(010)-oriented orthorhombic magnesium telluride surface [Pmmn, no. 59], 14.0 Å film by hybrid DFT (HSE06) → E_surf 0.24 J m⁻²
Ta5Re6Si [Cmmm] by DFT (PBEsol) → formation enthalpy -0.35 eV per atom
Cs4PtO4 [I4/m], F substituting for O, 1 in 16 by DFT (r2SCAN) → substitution energy -2.41 eV
monoclinic YScN2 [C2, no. 5], C replacing N (C_N) (site 1 of 3), 1 in 24 by PET-MAD-S 1.6 (machine-learned potential) → substitution energy 3.75 eV
trigonal NiTeS [P3m1, no. 156], 2D sheet, 2 layers by HSE06+D3(BJ) → computed energy gap 0.00 eV
tetragonal CaPt2AlSi [P4/nmm, no. 129], neutral C in an interstitial position (C_i), 30-atom cell by SOGGA → density of states N(E) averaged over approximately EF ± 0.4 eV 0.400 states/eV per atom
(100)-oriented tetragonal MnPt7Ge2 surface [I4/mmm, no. 139], 3.9 Å film by hybrid DFT (HSE06) (remark: doubtful) → density of states N(E) averaged over approximately EF ± 0.2 eV 0.237 states/eV per atom
orthorhombic HfIrPtNi [Pmmm, no. 47], Au replacing Pt (Au_Pt), 1 in 8 by DFT (PBEsol) → density of states N(E) averaged over approximately EF ± 0.4 eV 0.637 states/eV per atom, net spin magnetization integrated over the cell 0.000 μ_B, maximum atom-resolved spin moment 0.000 μ_B
CoC4N2H4Cl2, 2D sheet by HLE17 → maximum atom-resolved spin moment 0.921 μ_B
triclinic V3W3Mo [P-1, no. 2], Re replacing Mo (Re_Mo), 1 in 4 by DFT (r2SCAN) → density of states N(E) averaged over approximately EF ± 0.4 eV 0.681 states/eV per atom
(110)-oriented cubic MgHfPtZn surface [F-43m, no. 216], 9.1 Å film by DFT-LDA → density of states N(E) averaged over approximately EF ± 0.2 eV 0.639 states/eV per atom
(10-10)-oriented trigonal SrMgAg2Ga2 surface [P-3m1, no. 164], 11.6 Å film by DFT (PBEsol) → density of states N(E) averaged over approximately EF ± 0.2 eV 0.534 states/eV per atom